Calculated properties

When Ga$_{4}$NP$_{2}$Bi (R3m) is calculated with HSE06, the heat of formation is -0.1 eV per atom. We ran HSE06 on WZrTiN$_{3}$ (P-6) (remark: doubtful: it includes the strain energy of another functional's geometry) and found that its heat of formation is -1.1 eV per atom.